Calculated properties

## tetragonal La-Pd-Ag compound LaPd4Ag2 in I4/mmm, neutral Ag_{Pd} center, vs. pure elements, 28 atoms/cell
PET-OMat-S (machine-learned potential) results
defect formation energy: 0.30 eV

## In5Al3As8 in Pm, neutral In vacancy (site 2 of 5), 32-atom cell, from the pure elements
PBEsol results
remark: doubtful
defect formation energy: 3.12 eV

## rhombohedral ordered GaP0.625As0.375 in R3m, neutral Ga_{P} center (site 2 of 5), vs. pure elements, 48 atoms/cell
r2SCAN+D4 results
remark: doubtful: it includes the strain energy of another functional's geometry
defect formation energy: 2.78 eV

## hexagonal Laves phase Be2W, neutral H_{i} center, 36-atom cell, Be-rich growth conditions
LAK results
remark: doubtful: it includes the strain energy of another functional's geometry
defect formation energy: 0.78 eV